Simulation summary

[r2SCAN+rVV10] Br2 I1 Li2 Na1 (space group Cmc21): m*h,∥c = 2.5 mₑ, hole effective mass along b = 4.8 mₑ, mh* (∥ a) = 5.2 mₑ
[r2SCAN+rVV10] C16H13Cl2FN2OS (space group P-1): N 2p orbital occupancy per atom = 3.3, band center ε_2p − E_VBM of occupied N states = -5.20 eV, S 3p orbital occupancy per atom = 3.8, band center ε_3p − E_VBM of occupied S states = -3.23 eV, Cl 3p orbital occupancy per atom = 5.0, band center ε_3p − E_VBM of occupied Cl states = -3.84 eV